Compound  Symmetry  Functional  Remark  Computed band gap [eV]  lab value
Ca2NpO5  C2/c  HSE06  -  3.83  -
Ba2NdInS5  Cmc21  HSE06  4f levels left out  2.57  -
Rb2HgF5  C2/c  HSE06  -  1.51  -
K₂PbTe₄U  P2/m  HSE06  -  1.55  -
CoFeO₆Pa  P4₂nm  HSE06  -  1.68  -
SnZr₄  Imma  r2SCAN  -  0.00  -
N₄Pu₂UY  P2/m  r2SCAN  -  0.00  -
Hf2ON2  P1  HSE06  -  3.02  -
Al₂O₆W  P4₂/mnm  GW (G0W0 from r²SCAN)  -  3.55  -
B₂MnO₁₆S₄  P2₁/c  HSE06  -  6.81  -
FeCoAl2  P4/mmm  r2SCAN  -  0.00  -
AgInGa  Pmmm  r2SCAN  -  0.00  -
Ba₂Ag₅CmS₆  C2/m  HSE06  -  2.27  -
C₂SnTi₃ MAX phase  P6₃/mmc  r2SCAN  -  0.00  -
ordered GeSe₀.₈S₀.₂  C2/m  HSE06  -  0.15  -
InO₁₂P₂STa  Cc  HSE06  -  5.08  -
MoO₂Cl₂·H₂O  Pmn2₁  HSE06  -  3.49  -
LiOH·H₂O  C2/m  r²SCAN+rVV10  -  5.47  -
BiCuRuO5  C2/c  HSE06  -  0.45  -
K₃LiPa₂S₆  C2/m  r²SCAN+rVV10  -  0.78  -
Ag₃Cl₂F₆Tl  C2/m  HSE06  -  0.66  -
Ho  Fm3̄m  r2SCAN  4f levels left out  0.00  Ho (phase not stated): band gap 0 eV (metallic, no gap)
CuNa₄O₆Po  C2/c  HSE06  -  2.30  -
CuSrTe₃Y  P2₁/m  HSE06  -  1.03  -